Calculated properties

We ran RPBE//rev-vdW-DF2 on CHCO* → CH* + CO* on Co(0001) (remark: not checked against measurements) and found that its reaction energy (each species adsorbed separately) is -0.51 eV.